Computed values

Task: estimate the PBEsol on HSE06 geometries result for a substitutional Se atom in diamond (carbon) (charge -1, spin 1/2, about Cs symmetry, nucleus: C with 4 C at 1.53 to 1.57 Å, 3.07 Å from the atom with the most spin, mean of 2 alike) (remark: this charge is never the stable one; probably depends on the cell's size).
Answer: A_iso(¹³C) 31.1 MHz, anisotropic ¹³C HFC A_aniso (A∥ = A_iso + 2A_aniso) 0.76 MHz and site spin magnetisation (Voronoi-cell integration) 0.010 electrons